Simulation summary

DFT-r2SCAN run on Nb3Co4Ga2 (P-3m1) finished: mean atoms-in-molecules (AIM) charge on Nb = 0.84 e, mean atoms-in-molecules (AIM) charge on Co = -0.57 e, mean atoms-in-molecules (AIM) charge on Ga = -0.12 e